Computed values

rhombohedral SrAuAg2 (R3m), Cd_Ag (10-fold site), substitution level 1/16 | r²SCAN | substitution energy -0.15 eV
Sn2GeSi (I212121), Sb substituting for Sn (next to 2 Ge and 2 Sn), 1 in 16 | LDA (remark: doubtful) | substitution energy 0.40 eV
NbAs2 (C2/m), Co substituting for As (8-fold site), 1 in 24 | TM (remark: doubtful: it includes the strain energy of another functional's geometry) | substitution energy 3.00 eV
tetragonal Rb2VCl5Br (I4mm), Cr_V, substitution level 1/4 | MACE-MPA-0 (machine-learned potential) | substitution energy 0.99 eV